Simulation summary

According to optB88-vdW//r²SCAN+rVV10, the reaction RuO4 → RuO3* + O* at a full inhibitor layer of butyltrihydroxysilane (bound by Si(nBu)(OH)3 → SiC4H11O3* + ½ H2; 5.4 per nm²), less one molecule per cell, on bare Cu(111) (1.48 nm² cell) (remark: not checked against measurements; the inhibitors move aside, over an unknown barrier; the reference layer relaxed to a lower form) has an energy change of reaction from isolated reactants to adsorbed products of -1.11 eV.
According to ωB97M-V//r²SCAN+rVV10, the reaction C6H15Si* + H2O → C6H16OSi + H* at a full inhibitor layer of butyl(dimethylamino)dimethylsilane (bound by SiMe2(nBu)(NMe2) + H* → SiC6H15* + C2H7N; 2.5 per nm²) on a-HfO2 with a surface OH coverage of 6.7 per nm² (1.19 nm² cell) (remark: r2SCAN+rVV10 missed its lab check on layers' densities and losses; one patch of a glass that a learned potential made) has an energy change of reaction from isolated reactants to adsorbed products of -0.16 eV.
According to rev-vdW-DF2//r²SCAN+rVV10, the reaction MoO2Cl2 → MoO2Cl* + Cl* at a full inhibitor layer of (dimethylamino)trimethylsilane (bound by SiMe3(NMe2) → SiC3H9* + C2H6N*; 1.2 per nm²), less one molecule per cell, on (2×1) oxygen-covered W(110) surface (½ ML in threefold sites) (1.70 nm² cell) (remark: not checked against measurements) has an energy change of reaction from isolated reactants to adsorbed products of -2.27 eV.
At the optB88-vdW//r²SCAN+rVV10 level, the reaction MoCl5 → MoCl4* + Cl* at a full inhibitor layer of butanoic acid (bound by nPrCOOH → C4H7O2* + ½ H2; 5.6 per nm²) on bare TiN(100) slab (1.78 nm² cell) (remark: not checked against measurements; a product has no bond to the surface, and might desorb) shows an energy change of reaction from isolated reactants to adsorbed products of 0.33 eV.
According to optB88-vdW//r²SCAN+rVV10, the reaction C5H14NSi* → CH2* + C4H12NSi* at a full inhibitor layer of (dimethylamino)trimethylsilane (bound by SiMe3(NMe2) → SiC5H14N* + ½ H2; 1.9 per nm²) on bare ruthenium(0001) (1.57 nm² cell) (remark: r2SCAN+rVV10 missed its lab check on layers' densities and losses; the products may lie far above their lowest places) has a reaction energy excluding product desorption of -0.07 eV.
At the rev-vdW-DF2//r²SCAN+rVV10 level, the reaction Si-H* + MoCl5 → Si-Cl* + MoHCl4 on Si(100)(2×1) saturated with one OH/H pair per dimer (all OH on one side of the row) (1.18 nm² cell) (remark: not checked against measurements) shows an energy change of reaction from isolated reactants to adsorbed products of -0.67 eV, a reaction energy from the separated reactants to the separated products of -0.15 eV and a desorption energy of the gaseous by-product of 0.52 eV.
According to HSE06-D3(BJ)//r²SCAN+rVV10, the reaction Cl* + Hf(MeCp)2Me(OMe) → OMe* + Hf(MeCp)2MeCl (Hf(MeCp)2Me(OMe) = methoxo(methyl)bis(methylcyclopentadienyl)hafnium) on (101)-oriented α-cristobalite SiO2 capped with 4.9 Cl atoms per nm² of surface (1.63 nm² cell) (remark: not checked against measurements) has an energy change of reaction from isolated reactants to adsorbed products of -1.30 eV, a reaction energy from the separated reactants to the separated products of -0.78 eV and a desorption energy of the gaseous by-product of 0.52 eV.
According to HSE06-D3(BJ)//r²SCAN+rVV10, the reaction [C5H4N]H* + MoCl5 → [C5H4N]MoCl4* + HCl at a full inhibitor layer of pyridine (bound by pyridine → C5H4N* + H*; 2.0 per nm²) on amorphous MoO3 with 4.1 OH/nm² (model of the native oxide on Mo) (1.46 nm² cell) (remark: not checked against measurements; its electronic state is in doubt; may be too low, as electrons probably enter the slab's coarsely sampled conduction band; one patch of a glass that a learned potential made) has a reaction energy from the separated reactants to the separated products of -1.67 eV.